Calculated properties

According to PBE0, CsRbF4 [I41/amd] has a theoretical lowest direct bandgap of 5.39 eV, a ρ<sub>calc</sub> of 3.64 g/cm^3 and an energy above the lowest-energy combination of other phases of 8 meV/atom. At the DFT (r2SCAN) level, monoclinic Li<sub>2</sub>ReO<sub>3</sub> [C2/c, monoclinic] shows a theoretical lowest direct bandgap of 1.16 eV. According to r2SCAN+rVV10, magnesium oxide (MgO) has a theoretical lowest direct bandgap of 5.71 eV. Experimentally, it has a band gap of 7.7 eV (rock salt). At the hybrid DFT (HSE06) level, monoclinic Sr<sub>2</sub>Bi<sub>2</sub>O<sub>2</sub>Se<sub>3</sub> [C2/m, monoclinic] shows a theoretical lowest direct bandgap of 1.75 eV. According to hybrid DFT (HSE06), LiBeP [P4/nmm] has a theoretical lowest direct bandgap of 2.23 eV. At the r2SCAN+U level, CrVO4-type ferric phosphate shows a theoretical lowest direct bandgap of 2.32 eV. According to hybrid DFT (HSE06), Sr2Hf2Ta2O11 [P21/m] has a theoretical lowest direct bandgap of 5.26 eV, a theoretical band gap in the presence of spin-orbit coupling of 4.97 eV, a ρ<sub>calc</sub> of 8.27 g/cm^3 and an energy above the lowest-energy combination of other phases of 35 meV/atom. According to hybrid DFT (HSE06), cubic KAg<sub>3</sub>TiTe<sub>4</sub> [P-43m, cubic] has a theoretical lowest direct bandgap of 2.24 eV. According to r2SCANh, BiTh2ON [P42/mmc] has a theoretical lowest direct bandgap of 1.05 eV, a ρ<sub>calc</sub> of 10.79 g/cm^3 and an energy above the lowest-energy combination of other phases of -72 meV/atom. At the hybrid DFT (HSE06) level, cubic Rb<sub>2</sub>NaScF<sub>6</sub> [Fm-3m, cubic] shows a theoretical lowest direct bandgap of 9.38 eV. At the PBE0 level, rhombohedral BaBiF<sub>5</sub> [R3m, rhombohedral] shows a theoretical lowest direct bandgap of 7.60 eV, a ρ<sub>calc</sub> of 7.03 g/cm^3 and an energy above the lowest-energy combination of other phases of 120 meV/atom. At the hybrid DFT (HSE06) level, tetragonal germanium disulfide (GeS<sub>2</sub>) [P4<sub>2</sub>/nmc, tetragonal] shows a theoretical lowest direct bandgap of 2.46 eV. According to hybrid DFT (HSE06), orthorhombic rubidium oxalate (Rb<sub>2</sub>C<sub>2</sub>O<sub>4</sub>) [Pbam, orthorhombic] has a theoretical lowest direct bandgap of 4.75 eV and a ρ<sub>calc</sub> of 3.25 g/cm^3. According to r2SCANh, orthorhombic K<sub>3</sub>O(N<sub>3</sub>) [Cmmm, orthorhombic] has a theoretical lowest direct bandgap of 2.15 eV, a ρ<sub>calc</sub> of 2.08 g/cm^3 and an energy above the lowest-energy combination of other phases of 23 meV/atom. At the hybrid DFT (HSE06) level, monoclinic Na<sub>3</sub>AlS<sub>3</sub> [C2, monoclinic] shows a theoretical lowest direct bandgap of 4.07 eV. At the DFT (r2SCAN) level, RbUF4 [Pbcm] shows a theoretical lowest direct bandgap of 1.04 eV.